Computed values

NbS2Cl2 in C2/m, -3.6% uniaxial strain along [001], other dimensions held by HSE06@PBE => theoretical energy gap 2.10 eV [lab value: unstrained NbS2Cl2 (C2/m): band gap 1.89 eV (single crystal, 298 K, indirect, optical absorption)]
Bi2Te2Se, 2D slab by r2SCAN+D3(BJ) => theoretical energy gap 1.16 eV